Computed values

Formula  System  Functional  Ionization potential (IP) [eV]
calcium tin selenide Ca3SnSe4  film, in (110) orientation,, about 12 Å thick ({100} on the underlying cubic axes), with Mg for the outermost Ca  HISS  5.07